gaseous Hf(SiH3)(NMe2)3⁺, doublet, cation of: tris(dimethylamido)(silyl)hafnium; ωB97X-D3(BJ); lowest spin population (Hirshfeld) on an individual dimethylamide ligand 0.01; highest Hirshfeld fragment spin population among the dimethylamido ligands 0.24